[DFT-r2SCAN] β-silicon nitride (P6_3/m), substitutional lead impurity at the silicon site, charge -2, atom: N with 2 Si at 1.67 Å and 1 Pb at 2.23 Å, 2.0 Å from the defect: N Bader charge q (ground state) = -2.12 e, defect-induced change in the Bader charge on nitrogen = 0.19 e